| formula | symmetry | system | functional | volume change [%] |
|---|---|---|---|---|
| ZnSiAs2 | R3m | at a pressure of 6 GPa | r2SCAN | -6.987 |
| Cd3Mg2SeTe4 | I-4m2 | at 2 GPa | r2SCAN | -4.347 |
| In2GaN3 | P-3m1 | at a pressure of 10 GPa | r2SCAN | -4.403 |
| CdTl4P4S | R3m | at 1.5 GPa | r2SCAN | -2.531 |
| alpha-O | C2/m | at 4.5 GPa | HSE06+D3 | -29.63 |
| Li2TlI3 | P-4m2 | at a pressure of 4 GPa | r2SCAN | -14.80 |
| NiCo2SiGe | P-6m2 | at a pressure of 3 GPa | r2SCAN | -1.427 |
| BeZn2Te3 | P3m1 | at a pressure of 0.5 GPa | HSE06 | -0.952 |
| Fr2WOCl5 | I4mm | at a pressure of 2 GPa | r2SCAN | -11.22 |
| Ge2SiC | P-4m2 | at a pressure of 6 GPa | r2SCAN | -4.617 |
| NbSnS2Se2 | P-6m2 | at a pressure of 1.5 GPa | r2SCAN+D3(BJ) | -3.445 |
| Sn6Si3Ge | R3m | at a pressure of 3 GPa | r2SCAN | -4.688 |
| Y2O2Te | I4/mmm | at 10 GPa | PBEsol | -9.152 |
| Bi2WO6 | Aea2 | at a pressure of 4 GPa | r2SCAN | -4.788 |
| AlB2P3 | P3m1 | at a pressure of 10 GPa | PBEsol | -7.535 |
| Si7C | I-42m | at a pressure of 7.5 GPa | r2SCAN | -5.534 |
| VMo2CrO6 | R3 | at 2 GPa | r2SCAN | -0.735 |
| N | C2/c | at a pressure of 2 GPa | rVV10 | -20.62 |
| K3ClBr2 | P-3m1 | at a pressure of 2 GPa | r2SCAN | -8.981 |
| La2Zr2O5Te2 | I4/mmm | at 6 GPa | HSE06 | -9.098 |
| beta-Ge3N4 | - | at a pressure of 10 GPa | r2SCAN | -4.494 |
| FrRbAg2Te2 | P-3m1 | at a pressure of 3 GPa | HSE06 | -10.50 |
| HfSn2S6 | R-3 | at 2 GPa | r2SCAN+D3(BJ) | -5.643 |
| ZrAgGa2 | P4/mmm | at a pressure of 4.5 GPa | r2SCAN | -3.592 |
| chalcopyrite ZnSiN2 | - | at a pressure of 4.5 GPa | r2SCAN | -1.942 |
| SnGe4 | R3m | at a pressure of 3 GPa | r2SCAN | -4.272 |
| Ga3NPAs | P3m1 | at a pressure of 15 GPa | PBEsol | -11.85 |
| Al2PSb | R3m | at a pressure of 3 GPa | r2SCAN | -3.940 |
| 2H-WSe2 | P63/mmc | at 3 GPa | r2SCAN+D3(BJ) | -5.202 |
| GaAlSb2 | R3m | at a pressure of 4 GPa | r2SCAN | -6.124 |
| SnGe3C2 | P3m1 | at a pressure of 5 GPa | r2SCAN | -4.330 |
| SnGe5 | P3m1 | at a pressure of 4.5 GPa | r2SCAN | -5.994 |